Simulation summary

Compound & Space group & System & Functional & Remark & Result \\
\hline
monoclinic HfO2 & P21/c & Sr on Hf's site next to interstitial Cu, charge 0, spin 1/2, about C1 symmetry, nucleus: O with 1 Cu at 1.93 Å and 3 Hf at 2.12 to 2.21 Å, 1.93 Å from the atom with the most spin & DD-PBE0 on HSE06 geometries & - & a_iso(¹⁷O) -40.2 MHz; anisotropic part b of the ¹⁷O hyperfine interaction (A∥ = a_iso + 2b) -16.8 MHz; net unpaired spin inside the atomic Voronoi polyhedron 0.093 electrons \\
quartz-type germania & - & complex formed by Y substituting for Ge and the H interstitial (Y_Ge–H_i), charge +1, spin 1/2, about C1 symmetry, nucleus: O with 1 Ge at 1.70 Å and 1 Y at 2.06 Å, 3.0 Å from the atom with the most spin & PBEsol on HSE06 geometries & a lower, rearranged state exists & a_iso(¹⁷O) -6.56 MHz; anisotropic part b of the ¹⁷O hyperfine interaction (A∥ = a_iso + 2b) -14.3 MHz; nuclear quadrupole coupling constant of ¹⁷O -5.08 MHz; net unpaired spin inside the atomic Voronoi polyhedron 0.094 electrons \\
MgO (magnesium oxide) & - & complex formed by Ga substituting for Mg and Ga substituting for Mg (Ga_Mg–Ga_Mg), charge -1, spin 1/2, about C2h symmetry, nucleus: O with 5 Mg at 2.01 to 2.15 Å and 1 Ga at 2.23 Å, 2.23 Å from the atom with the most spin, mean of 4 alike & DD-PBE0 on HSE06 geometries & this charge is never the stable one & a_iso(¹⁷O) -55.7 MHz; anisotropic part b of the ¹⁷O hyperfine interaction (A∥ = a_iso + 2b) -7.68 MHz; nuclear quadrupole coupling constant of ¹⁷O -0.45 MHz; net unpaired spin inside the atomic Voronoi polyhedron 0.047 electrons \\
β-gallium(III) oxide & - & complex formed by Ca substituting for Ga and Fe substituting for Ga (Ca_Ga–Fe_Ga), charge -1, spin 5/2, on the Ga site with 6 O at a mean 2.00 Å and the Ga site with 6 O at a mean 2.00 Å, about C1 symmetry, nucleus: O with 2 Ga at 1.83 to 1.97 Å, 1 Fe at 2.07 Å and 1 Ca at 2.31 Å, 2.07 Å from the atom with the most spin & PBEsol on HSE06 geometries & - & a_iso(¹⁷O) -12.0 MHz; anisotropic part b of the ¹⁷O hyperfine interaction (A∥ = a_iso + 2b) -2.31 MHz; nuclear quadrupole coupling constant of ¹⁷O 3.99 MHz; net unpaired spin inside the atomic Voronoi polyhedron 0.111 electrons \\
ZnO (zinc oxide) & - & complex formed by Ag substituting for Zn and Li substituting for Zn (Ag_Zn–Li_Zn), charge 0, spin 1, about Cs symmetry, nucleus: O with 3 Zn at 2.01 to 2.02 Å and 1 Ag at 2.10 Å, 2.1 Å from the atom with the most spin & PBEsol on HSE06 geometries & - & a_iso(¹⁷O) -11.7 MHz; anisotropic part b of the ¹⁷O hyperfine interaction (A∥ = a_iso + 2b) -15.7 MHz; nuclear quadrupole coupling constant of ¹⁷O -3.09 MHz; net unpaired spin inside the atomic Voronoi polyhedron 0.245 electrons \\
zircon-type hafnium silicate & - & complex formed by F substituting for O and Ti substituting for Hf (F_O–Ti_Hf), charge -1, spin 1, about Cs symmetry, nucleus: O with 1 Si at 1.60 Å, 1 Ti at 2.11 Å and 1 Hf at 2.13 Å, 2.11 Å from the atom with the most spin & DD-PBE0 on HSE06 geometries & - & a_iso(¹⁷O) 5.14 MHz; anisotropic part b of the ¹⁷O hyperfine interaction (A∥ = a_iso + 2b) -0.19 MHz; nuclear quadrupole coupling constant of ¹⁷O -2.63 MHz; net unpaired spin inside the atomic Voronoi polyhedron 0.041 electrons \\
α-aluminum oxide & - & complex formed by Ca substituting for Al and the H interstitial (Ca_Al–H_i), charge -1, spin 1/2, about C1 symmetry, nucleus: O with 4 Al at 1.86 to 1.98 Å and 1 H at 2.06 Å, 2.06 Å from the atom with the most spin, the higher in isotropic coupling's size of 2 such & DD-PBE0 on HSE06 geometries & this charge is never the stable one & a_iso(¹⁷O) -37.9 MHz; anisotropic part b of the ¹⁷O hyperfine interaction (A∥ = a_iso + 2b) -8.68 MHz; nuclear quadrupole coupling constant of ¹⁷O 2.28 MHz; net unpaired spin inside the atomic Voronoi polyhedron 0.047 electrons \\
tetragonal SrTiO3 & I4/mcm & Cd on Ti's site, charge -1, spin 1/2, about C1 symmetry, nucleus: O with 2 Ti at 1.89 to 2.06 Å and 2 Sr at 2.72 to 2.74 Å, 2.69 Å from the atom with the most spin & r²SCAN on HSE06 geometries & this charge is never the stable one; some of the distortion may be the host's own; in a test radical the isotropic part was over 25% off the all-electron value & a_iso(¹⁷O) -11.8 MHz; anisotropic part b of the ¹⁷O hyperfine interaction (A∥ = a_iso + 2b) -9.76 MHz \\
tetragonal rutile tin dioxide & - & complex formed by N substituting for O and Sb substituting for Sn (N_O–Sb_Sn), charge +1, spin 1/2, about Cs symmetry, nucleus: O with 3 Sn at 2.06 to 2.08 Å, 2.94 Å from the atom with the most spin, mean of 2 alike & PBEsol on HSE06 geometries & - & a_iso(¹⁷O) -0.38 MHz; anisotropic part b of the ¹⁷O hyperfine interaction (A∥ = a_iso + 2b) -3.58 MHz; nuclear quadrupole coupling constant of ¹⁷O 6.32 MHz; net unpaired spin inside the atomic Voronoi polyhedron 0.020 electrons \\
alpha-quartz silica & P3_221, trigonal & complex formed by Ge substituting for Si and the Li interstitial (Ge_Si–Li_i), charge 0, spin 1/2, about C1 symmetry, nucleus: O with 2 Si at 1.61 Å, 3.35 Å from the atom with the most spin & r²SCAN on HSE06 geometries & this charge is never the stable one; in a test radical the isotropic part was over 25% off the all-electron value & a_iso(¹⁷O) -18.7 MHz; anisotropic part b of the ¹⁷O hyperfine interaction (A∥ = a_iso + 2b) -1.93 MHz \\
C-type yttria & - & Sb substituting for Y (Sb_Y), charge +1, spin 1/2, on the Y site with 6 O at a mean 2.28 Å, about C3 symmetry, nucleus: O with 1 Sb at 2.22 Å and 3 Y at 2.29 to 2.35 Å, 2.22 Å from the atom with the most spin, mean of 3 alike & r²SCAN on HSE06 geometries & this charge is never the stable one; in a test radical the isotropic part was over 25% off the all-electron value & a_iso(¹⁷O) -81.7 MHz; anisotropic part b of the ¹⁷O hyperfine interaction (A∥ = a_iso + 2b) -17.0 MHz \\
rutile titanium dioxide & - & Ir substituting for Ti (Ir_Ti), charge +3, spin 1, about D2h symmetry, nucleus: O with 3 Ti at 1.94 to 1.98 Å, 3.54 Å from the atom with the most spin, mean of 4 alike & DD-PBE0 on HSE06 geometries & the ground state is unsure & a_iso(¹⁷O) -1.46 MHz; anisotropic part b of the ¹⁷O hyperfine interaction (A∥ = a_iso + 2b) -0.73 MHz; nuclear quadrupole coupling constant of ¹⁷O 1.52 MHz; net unpaired spin inside the atomic Voronoi polyhedron 0.011 electrons \\